Computed values

SOGGA run on Nb₃S (space group C2, monoclinic), Zr at the Nb position (4-fold site), on 1 of 24 sublattice sites finished: N(E) within ~0.4 eV of E_F = 0.664 states/eV per atom
LDA run on TaWV₂S₈ (space group P6̄m2, hexagonal), Cl at the S position (site 4 of 4), on 1 of 24 sublattice sites finished: N(E) within ~0.4 eV of E_F = 0.585 states/eV per atom, DOS spin polarization near E_F = -3.47 %, net spin magnetic moment per cell = 1.819 μ_B, largest single-site spin moment (m_max) = 0.367 μ_B
LDA run on ZrMnZn₃Cu (space group R3m, rhombohedral) finished: N(E) within ~0.4 eV of E_F = 0.655 states/eV per atom, DOS spin polarization near E_F = -73.62 %, VRH shear modulus G = 74.30 GPa, Young's modulus (Voigt–Reuss–Hill average) = 191.0 GPa, ω_max(Γ) of the simulation cell = 351.2 1/cm, largest single-site spin moment (m_max) = 2.492 μ_B
r²SCAN+rVV10 run on TiNbNi₂Si₄ (space group P4mm, tetragonal), neutral Nb vacancy defect, periodic cell with 32 atoms finished: N(E) within ~0.4 eV of E_F = 0.587 states/eV per atom
OFR2 run on Sr₂CaAu (space group Cmcm, orthorhombic) finished: N(E) within ~0.4 eV of E_F = 0.946 states/eV per atom
HSE06 run on Ba₂NiO₄ (space group I4/mmm, tetragonal), neutral native Ba interstitial, periodic cell with 35 atoms finished: N(E) within ~0.4 eV of E_F = 0.117 states/eV per atom
r2SCAN run on Ba2MgAgAl4 (space group C2/m) finished: N(E) within ~0.4 eV of E_F = 0.608 states/eV per atom, VRH shear modulus G = 24.12 GPa, Young's modulus (Voigt–Reuss–Hill average) = 60.16 GPa, ΔE_mix vs. R3̄m BaAgAl₂ and R3̄m BaMgAl₂ = 1.326 meV/atom, ν (Hill average) = 0.247, longitudinal wave velocity of the polycrystalline aggregate = 4.378 km/s
HSE06 run on LaCu₁₀In (space group Pmmm, orthorhombic), neutral Cu vacancy defect (site 2 of 5), periodic cell with 24 atoms finished: N(E) within ~0.4 eV of E_F = 0.321 states/eV per atom